Crystal & Symmetry & Case & Functional & Result \\
\hline
C6H8O2N3Cl & P21/c & - & r²SCAN+D4 & magnetic moment per atom 0.00 Bohr magnetons per atom \\
MgCN2 & R-3m & - & DFT (r2SCAN) & D_calc 2.46 g cm⁻³; formation energy ΔEcp relative to the most competing phases -317 meV per atom; cohesive energy Ec 5.48 eV atom⁻¹ \\
Bi6MoO12 & R-3 & - & hybrid DFT (HSE06) & calculated smallest direct gap 2.98 eV \\
Rb2TeS4 & C2/m & (100)-oriented surface & r²SCAN+rVV10 & surface formation energy 0.31 J m⁻² \\